Formula & Space group & System & Theory & Remark & Result \\
\hline
dissociation of CF₃CHF into C₂HF₃ and F in the gas phase & - & parent molecule: 1,2,2,2-tetrafluoroethyl radical & CCSD(T)//ωB97X-D3(BJ) & not checked against measurements & bond dissociation energy (BDE) at 0 K 2.85 eV \\
YAl₃ & P6₃/mmc & Yᵢ center & DFT-r2SCAN & not checked against measurements & effective E_f of the defect in stoichiometric material at 300 °C 5.36 eV \\
clean a-Al₂O₃ & - & reaction Al* + 3 HCl(g) + 2 PMe3(g) → Al vacancy holding 3 H + AlCl3(PMe3)2(g) at a top Al atom (originally bonded to 3 O), A = 1.11 nm² per surface cell & ωB97M-V//r2SCAN+rVV10 & not checked against measurements; one patch of a glass that a learned potential made & overall reaction energy, normalised to the number of atoms removed -4.31 eV \\
alpha-gallium mononitride & - & B_{Ga}–Fᵢ pair, minimum-energy configuration at every charge state & DFT-r2SCAN & not checked against measurements & charge-state transition level (0/1-) referenced to the VBM 1.42 eV; pressure coefficient of ε(0/-1) − E_V 9 meV/GPa; pressure coefficient of the energy separation from the (0/-1) level up to the CBM 27 meV/GPa \\
etch reaction of Si(OH)₃-SiH₃ with NH₄⁺/F⁻ (silicon cluster model, Si-Si bond breaking, aqueous) & - & reactants plus 3 explicit H2O, preformed etchant complex conc. 1 M, associative mechanism & DLPNO-CCSD(T)/CBS//B3LYP-D4 plus ωB97M-V/SMD solvation & this method missed its lab check & free energy of the pre-reaction complex with respect to the isolated reactants at 25 °C 17.7 kJ/mol; ΔG‡(TS1) vs. separated reactants (Si–F formation, 25 °C) 50.0 kJ/mol; G_rel of the 1st intermediate (adduct, T = 25 °C, referenced to separated reactants) 30.4 kJ/mol; ΔG‡ of TS2 (Si–Si scission, 25 °C) measured from the separated reactants 59.9 kJ/mol; G_rel of intermediate 2 after bond scission and attachment of a new group to the center (25 °C, reference: separated reactants) 32.7 kJ/mol; ΔG(separated reactants → H-transfer TS3) at 25 °C 34.6 kJ/mol \\
hydrolytic cleavage of the Si-O bond in aqueous Si(CH₃)₃-OSiH₃ (a cluster representing a low-k OSG dielectric) & - & in neat water with 3 additional explicit waters, direct route without adduct formation & r2SCAN-D4/SMD//B3LYP-D4 & this method missed its lab check & overall free-energy barrier ΔG‡ (25 °C, largest climb from the reactants or any earlier minimum) 139.8 kJ/mol; decadic logarithm of the Eyring–Polanyi rate per bond in s⁻¹ at 25 °C in neat water -11.7 \\
gas-phase electron-impact dissociative ionization e + NiO₂ → NiO⁺ + O + 2e & - & - & B2GP-PLYP-D3(BJ)//ωB97X-D3(BJ) & not checked against measurements; a ground state's spin is unsure & thermodynamic energy threshold E_thr at 0 K 11.59 eV \\
indium gallium oxide (amorphous, 3 In per 1 Ga) & - & In atom (bonded to 6 O at 2.06 to 2.28 Å), quenched structure 2, no defects & DFT-r2SCAN & such values missed their lab check, which had only other elements; a learned potential made the glass; the sign means little, as η is near 1 & nuclear quadrupole interaction constant C_Q(¹¹⁵In) -221 MHz; EFG tensor asymmetry 0.96 \\
trisilylamine adsorbed on bare MgO(100) & - & adsorbed as the whole molecule, 0.71 per square nanometre & r2SCAN+rVV10 & at best metastable, as a reacted form is lower in r2SCAN+rVV10 & total Bader charge summed over the adsorbate atoms, net of nuclear charge -0.12 e; ΔE_vac on adsorption 0.49 eV \\
gaseous Ge(OH)(acac) & - & name: (acetylacetonato)(hydroxo)germanium & binary-encounter-Bethe (BEB) theory on Hartree-Fock orbitals with an ωB97M-V threshold & not checked against measurements & total electron-impact ionization cross section at 70 eV 18.1 Å²; total electron-impact ionization cross section at 100 eV 18.0 Å²; total electron-impact ionization cross section at 200 eV 14.7 Å²; total electron-impact ionization cross section at 500 eV 8.86 Å²; total electron-impact ionization cross section at 1000 eV 5.43 Å² \\
an adatom of C on free-standing monolayer 2H-WSe2 & - & - & DFT-HSE06 & - & equilibrium charge state at midgap 0.00 e; highest thermodynamically stable charge state 1 e; lower end of the range of stable charges 0.00 e \\
solution-phase exchange [B(OH)₄]⁻ + C₂H₄O₂ ⇄ [B(C₂H₃O₂)(OH)₃]⁻ + H₂O (solvent: water) & - & ligand, in any protonation state: acetate & DLPNO-CCSD(T)/CBS//B3LYP-D4 plus ωB97M-V/SMD solvation with no outer waters & not checked against measurements, and ωB97M-V/SMD's mean absolute error on binding constants is 8.1 log units & log_10 K (25 °C) 3.4 \\
gas-phase dissociative ionization e⁻ + Ge(OMe)2 → Ge(OMe) + OCH3⁺ (rearranged) + 2 e⁻ & - & - & ωB97M-V//ωB97X-D3(BJ) & not checked against measurements & thermodynamic energy threshold E_thr at 0 K 11.09 eV \\
gold & Fm-3m & substitutional Li on the Au site at the (111) intrinsic stacking fault, referenced to the corresponding site in the bulk crystal & RPBE on rescaled r2SCAN geometries (VASP) & not checked against measurements & E_site at d = 1.2 Å from the fault center (hexagonal layer) 0.017 eV; site energy at 3.6 Å from the fault center (cubic stacking) 0.005 eV; site energy at 6.0 Å from the fault center (cubic stacking) 0.001 eV \\
Rh2Si & Pnma & (101) surface, outer planes as cut: Rh/Si/Si/Rh at depths of 0.0/0.2/1.3/1.5 Å, axes: 5.5 × 3.9 × 7.4 Å & r2SCAN+rVV10//rev-vdW-DF2 & not checked against measurements & WF 4.62 eV \\
CH2 adsorbed on Si-terminated Mo5Si3(110) & - & - & optB88-vdW//rev-vdW-DF2 & the same calculation in rev-vdW-DF2 missed its lab check & ΔE_form (ref. CH₄(g) and H₂(g)) 0.61 eV \\